compound & space group & system & functional & remark & result \\
\hline
self-trapped holes (a peroxide at charge +2) in amorphous InGaZnO4 (cooled at 3 K/ps) & - & on atoms within a few Å of an O site at the top of the valence band, originally bonded to Zn at 1.86 Å, In at 2.03 Å, In at 2.10 Å & DD-PBE0 & a learned potential made the glass; not checked against measurements, and a related check on crystals missed; a single hole may be bound too weakly; one site in one model & effective correlation energy U -1.35 eV \\
a-HfO2/a-SiO2 between TiN(001) electrodes with 1.7 extra O atoms per nm² & - & added O atom (bonded to 6 Ti at 2.14 to 2.23 Å; 4.2 Å into the electrode from the electrode's outer plane against the amorphous HfO2) at O on N's site (4.2 Å into the electrode from the electrode's outer plane against the amorphous HfO2) in a stack & r²SCAN ΔSCF & atoms' shifts narrowly missed their lab check; one small model of the interface & core-level O 1s binding energy (from the Fermi level, calibrated to one measured line) 531.53 eV \\
O vacancy near the interface of the (001) face of monoclinic ZrO2 on amorphous SiO2 & - & site with 1 Si and 1 Zr neighbors in amorphous SiO2, 0.6 Å away from interface 1 & HSE06 & one site in one model; this method missed its lab check & isotropic Zr-91 hyperfine coupling of the atom with the most spin (charge state -1) 83.8 MHz \\
H3O⁺-assisted Si–O bond cleavage by HF in the low-k organosilicate cluster model Si(OSiH3)2(CH3)-OSiH3 in aqueous solution & - & with 3 extra waters treated explicitly, 1 mol L⁻¹ preassembled etchant, direct pathway involving no adduct & DLPNO-CCSD(T)/CBS//B3LYP-D4 plus ωB97M-V/SMD solvation & this method missed its lab check & Gibbs energy barrier at 25 °C (largest rise from the reactants or any minimum reached first) 91.7 kJ/mol; log10 of the Eyring rate per bond in s⁻¹ (25 °C, 1 mol/L of preassociated etchant) -3.3 \\
ZrO2 (polar orthorhombic, Pca2_1) with La on 6.25% of cation sites and O-site vacancies of which 1.56% of O sites are compensating and 3.12% uncompensated & - & fully relaxed Zr30La2O61 supercell, one special quasi-random structure & r²SCAN+rVV10 & the gap is narrow, which makes responses unsure & mean Born effective charge of La 4.05 e; mean Born effective charge of Zr 5.27 e; mean Born effective charge of O -2.73 e \\
amorphous SiO2 with 4.1 OH/nm² & - & reaction [C2H3O2]* + Zr(NMe2)4 → NMe2* + [C2H3O2]Zr(NMe2)3 (Zr(NMe2)4 = tetrakis(dimethylamido)zirconium) at a full inhibitor layer of acetic acid (bound by AcOH + OH* → C2H3O2* + H2O; 3.4 per nm²), 1.45 nm² periodic slab, gas held at 10 Pa & transition-state theory on HSE06-D3(BJ)//r²SCAN+rVV10 & not checked against measurements; from a constrained structure, not a true saddle; one patch of a glass that a learned potential made; the slab has a lower form; with estimated vibrations & Arrhenius activation energy of the reaction from the adsorbed state (250 °C) 0.45 eV; log10 of the rate constant of the reaction from the adsorbed state in s⁻¹ (250 °C) 8.8; log10 of the reverse rate constant in s⁻¹ (250 °C) 4.4; log10 of the reaction probability per collision (250 °C) -4.9 \\
gaseous Ru(allyl)Cl(CO)3 & - & name: (allyl)tricarbonylchlororuthenium & ωB97M-V without VV10//ωB97X-D3(BJ) & - & dipole moment 4.29 D \\
clean (100)-oriented TiN surface & - & O atom (in O3Ru; bonded to Ru, and to Ti of the surface; one of 3 alike) of the adsorbed product of the step RuO4 → RuO3* + O*, adsorbed at an areal density of 0.86/nm² & RPBE ΔSCF on r²SCAN+rVV10 geometries & not checked against measurements; may be in another magnetic state; the product may have lower forms & core-level O 1s binding-energy shift (relative to O bonded to Ru in gaseous RuO4, after adding the adsorbate-free surface's work function) -7.13 eV \\
otherwise H-covered Si(110) & - & band of the antisymmetric deformation of GeH3 bonded to Si (2 modes per cell) at the reacting site before the step GeH3* → GeH* + H2(g) (at two bonded surface atoms (Si-GeH3 and Si-H)), 1.3 nm² cell & r²SCAN+rVV10 & - & harmonic wavenumber of the band's lowest mode 876 cm-1; harmonic wavenumber of the band's highest mode 883 cm-1 \\
aqueous conversion of [Cd(C5H7O2)(H2O)5]⁺ (pentagonal bipyramidal, singlet, ligand bound by 2 carbonyl O) to [Cd(C5H7O2)(H2O)3]⁺ (trigonal bipyramidal, singlet, ligand bound by 2 carbonyl O) & - & balanced by liquid water; ligand, in any protonation state: acetylacetonate & ωB97M-V/SMD//B3LYP-D4 with no outer waters & not checked against measurements & standard Gibbs energy change at 25 °C -10.0 kJ/mol \\
germanium-I & - & Se_Ge, q = +1, spin S = 1/2 & PBEsol & from a small supercell, whose images affect the defect strongly & distance from Se to Ge (the 3 nearest Ge) 2.60 Å; distance from Se to Ge (the 4th nearest Ge) 2.62 Å \\
gas-phase reaction MoO2Br2 + SiCl(OSiH3)3 → MoO2BrCl + SiBr(OSiH3)3 & - & second reactant: a molecular model of a chloride; surface modeled: silica & transition-state theory with Eckart tunneling on r²SCAN-D4//ωB97X-D3(BJ) & not checked against measurements & log10 of the rate constant in cm³ molecule⁻¹ s⁻¹ (100 °C, high-pressure limit) -34.6; log10 of the rate constant in cm³ molecule⁻¹ s⁻¹ (200 °C, high-pressure limit) -31.0; log10 of the rate constant in cm³ molecule⁻¹ s⁻¹ (300 °C, high-pressure limit) -28.6; log10 of the rate constant in cm³ molecule⁻¹ s⁻¹ (400 °C, high-pressure limit) -26.8 \\
gaseous COI2 & - & name: diiodooxocarbon & r²SCAN-D4//ωB97X-D3(BJ) & not checked against measurements & vertical electron affinity 1.09 eV; adiabatic electron affinity 2.53 eV; anion vertical detachment energy 3.51 eV \\
CaRh2Ge2 & No. 139 & - & RPBE + Boltzmann transport & the same calculation in r2SCAN missed its lab check & phonon-limited resistivity at 673 K (along a) 44.8 μΩ cm; phonon-limited resistivity at 673 K (along c) 24.7 μΩ cm; phonon-limited resistivity at 673 K (averaged over directions) 35.2 μΩ cm \\
(001) surface of CuCl2 & - & reaction CuI* + Cl* + HI(g) → CuI2* + HCl(g) at a top Cu atom (originally bonded to 4 Cl), in-plane supercell area: 1.67 nm2 & r²SCAN+rVV10 & not checked against measurements; a lower magnetic state may exist & reaction energy of the ligand's uptake -0.12 eV \\
gaseous AsFCl & - & name: chlorofluoroarsenic & B2GP-PLYP-D3(BJ)//ωB97X-D3(BJ) & not checked against measurements & vertical ionization energy 8.92 eV; adiabatic ionization energy 8.79 eV; vertical electron affinity 1.17 eV; adiabatic electron affinity 1.41 eV; anion vertical detachment energy 1.56 eV \\
product complex (PC) for the ligand exchange Al(C2H5)3(g) + AlH3(g) → AlH(C2H5)2(g) + AlH2(C2H5)(g) & - & singlet state & ωB97M-V//ωB97X-D3(BJ) & not checked against measurements & enthalpy at 298 K relative to the separated reactants -138.6 kJ/mol \\
the reaction H2O* + Cl* → HCl* + OH* on Al-terminated θ-CuAl2(001) & - & - & optB88-vdW//rev-vdW-DF2 & the same calculation in rev-vdW-DF2 missed its lab check; a lower minimum lies just before the saddle & activation barrier from the separately adsorbed reactants 0.60 eV \\
germanium–chlorine bond cleavage in Ge(OH)3-Cl by HF under aqueous conditions & - & associative attack at 1 molar etchant, with 3 more water molecules included explicitly & PBE0-D3(BJ)/SMD//B3LYP-D4 & this method missed its lab check & Gibbs energy barrier at 25 °C (largest rise from the reactants or any minimum reached first) 34.4 kJ/mol; log10 of the Eyring rate per bond in s⁻¹ (25 °C, 1 mol/L of etchant) 6.8 \\
amorphous In-Ga-O with In:Ga = 1:1 & - & O atom (bonded to 2 In and 1 Ga at 1.81 to 2.17 Å), pristine structure from quench run 2 & HSE06 on r²SCAN geometries & such values missed their lab check; a learned potential made the glass & quadrupole coupling C_Q of ¹⁷O 4.24 MHz \\
reaction Mo(CH2CHCH2)(Cp)* → Mo(CH2CHCH2)* + (Cp)* on Mo(321) & - & - & r²SCAN+rVV10//rev-vdW-DF2 & the same calculation in rev-vdW-DF2 missed its lab check; the barrier may be too low, as DFT didn't follow the whole path; the barrier may be far too high, as the path may not begin at the reactant's lowest pose & activation barrier from the adsorbed reactant 1.05 eV \\
gaseous GeOF2⁻ & - & doublet, anion of: difluorooxogermanium & ωB97X-D3(BJ) & - & Ge-O distance 1.684 Å; Ge-F distance (center to ligand) 1.805 Å; F-Ge-F angle 96 degrees; F-Ge-O angle 114 degrees \\
reaction RuI2(CO)3(g) → RuI(CO)3(g) + I(g) & - & - & r²SCAN-D4//ωB97X-D3(BJ) & not checked against measurements & bond dissociation energy at 0 K 2.06 eV \\
lone O adatom on free-standing phosphorene-like (puckered) monolayer GeS & - & - & HSE06 & - & most stable charge with Fermi level in mid gap 0.00 e; highest stable charge 0.00 e; lowest stable charge -2 e \\